bare TiN(100) surface, reaction Ru(EtCp)(NC4H4) → C11H12NRu* + H* (by C-H scission, on the surface's metal atoms; Ru(EtCp)(NC4H4) = (ethylcyclopentadienyl)(pyrrolyl)ruthenium) at a full inhibitor layer of acetic acid (bound by AcOH → C2H3O2* + ½ H2; 5.6 per nm²), 1.78 nm² supercell, gas pressure 10 Pa
functional: transition-state theory on r2SCAN+rVV10
remark: not checked against measurements; from a constrained structure, not a true saddle; its electronic state is in doubt; with estimated vibrations
activation energy of the reaction from the adsorbed state, from the local Arrhenius slope at 250 °C: 4.23 eV
log10 of the first-order pre-exponential factor for reaction of the adsorbed species in s⁻¹ at 250 °C: 13.1
lg(k/s⁻¹) for the reaction starting from the adsorbed state, 250 °C: -27.6
log10 of the reaction probability per surface collision at 250 °C: -40.8

clean Cu(111), reaction C8H18O3P* + H2O → OctPO3H2 + OH* at a full inhibitor layer of octylphosphonic acid (bound by OctPO3H2 → PC8H18O3* + ½ H2; 5.4 per nm²), in-plane cell area 1.48 nm²
functional: r2SCAN+rVV10
remark: this method missed its lab check on layers' densities and losses; a higher saddle may lie on the way; an unconfirmed saddle; other bonds change too
ΔETS (vs. separated reactants): 0.41 eV